DFT results

Q: What does HSE06 give for N_{O}–Mg_{Al} in theta-Al₂O₃ (charge +1, spin 1/2, on the O site with 3 Al at a mean 1.83 Å and the Al site with 6 O at a mean 1.93 Å, about C1 symmetry, nucleus: Al with 3 O at 1.72 to 1.76 Å and 1 N at 1.91 Å, 1.91 Å from the atom with the most spin)?
A: The ²⁷Al CQ is 9.08 MHz, the EFG asymmetry (Vxx − Vyy)/Vzz is 0.64, the Voronoi spin population of the atom is 0.003 electrons, the site-projected net spin of s character (PAW sphere) is -0.003 electrons, the PAW-sphere p spin population of the atom is -0.003 electrons and the d-projected spin magnetization within the atom's PAW sphere is 0.003 electrons.

Q: What does PBEsol on HSE06 geometries give for V_{N}–Ge_{Al} in 2H-AlN (charge +1, spin 1/2, about Cs symmetry, nucleus: Al with 4 N at 1.88 to 1.90 Å, 6.17 Å from the atom with the most spin, mean of 2 alike)?
A: The ²⁷Al CQ is 1.48 MHz and the Voronoi spin population of the atom is 0.006 electrons.